{"compound": "ordered W0.5Mo0.5N", "space_group": "P63/mmc", "method": "DFT (r2SCAN)", "DOS near EF (about ±0.2 eV) [states/eV per atom]": 0.332}
{"compound": "Ba5Mn5O14", "space_group": "P-3m1", "method": "PBE+U", "V/N [Å³/atom]": 14.7}
{"compound": "ordered Si0.125Ge0.875", "space_group": "P3m1", "method": "rSCAN", "remark": "doubtful: it includes the strain energy of another functional's geometry", "E_form [eV atom⁻¹]": 0.02}
{"compound": "BiSbIBr5", "system": "nanosheet, in-plane εxx = εyy = +1.5%", "method": "DFT (PBE)", "remark": "doubtful", "CBM depth below vacuum [eV]": 4.41}
{"compound": "YInSc5N7", "space_group": "Cm", "system": "(001) plane strained biaxially by +1%", "method": "DFT (PBEsol)", "length of lattice vector a [Å]": 10.78, "unit-cell edge length b [Å]": 3.256, "lattice parameter c [Å]": 9.605, "crystallographic density Dx [g/cm³]": 5.218, "mean nearest-neighbour (NN) spacing [Å]": 2.229, "shortest Y nearest-neighbour distance [Å]": 2.343}
{"compound": "PbTiO2S", "space_group": "Amm2", "system": "at 12 gigapascals", "method": "revTPSS", "calculated minimum direct band gap [eV]": 0.339}
{"compound": "Ca3CrNiO6", "space_group": "C2/c", "method": "PBE+U", "V/N [Å³/atom]": 11.7}
{"compound": "InH2F", "space_group": "P4/mmm", "method": "DFT-LDA", "V/N [Å³/atom]": 15.0}